Calculations on SnZnCa [P6_3mc] with DFT (r2SCAN) yield a compliances at 0 K (S11 + S12) of 7.85 1/TPa, a compliances at 0 K (S13) of -3.11 1/TPa and a compliances at 0 K (S33) of 17.2 1/TPa. Calculations on electrons in the conduction band of vanadia [C2/m] with r2SCAN + spin-orbit coupling yield a Seebeck coefficient at 900 K (doping 1e+18 per cm³) of -772 μV/K, a Seebeck coefficient at 900 K (doping 1e+19 per cm³) of -574 μV/K, a Seebeck coefficient at 900 K (doping 1e+20 per cm³) of -376 μV/K and a Seebeck coefficient at 900 K (doping 1e+21 per cm³) of -184 μV/K.